Calculated properties

[GAM] Li2TlAsBr6 (#148): formation energy per atom = -1.00 eV atom⁻¹
[HSE06] V5Ni (#65): formation energy per atom = -0.05 eV atom⁻¹
[HSE06] MgRh2Si (#123): theoretical energy gap = 0.00 eV
[HISS] Ba2Cu3S5 (#65), +2% biaxial strain in the (001) plane (remark: doubtful: it relaxed to a cell whose proportions differ from the given one's by over 8%): electronic density of states near the Fermi level (within about 0.2 eV) = 0.095 states/eV per atom, total energy per atom referenced to zero strain = 8.339 meV per atom, direction-averaged in-plane stress σ_ip (positive for tension) = 2.609 GPa